Tb-substituted polar orthorhombic ZrO2 with Tb on 12.5% of cation sites and 3.12% of the O sites vacant to compensate it, zero pressure, one Zr28Tb4O62 SQS by r²SCAN (remark: not checked against measurements; a more distorted form of the stress-free polar phase is lower) → a 5.305 Å, unit-cell dimension along the b axis 5.118 Å, lattice constant c 5.174 Å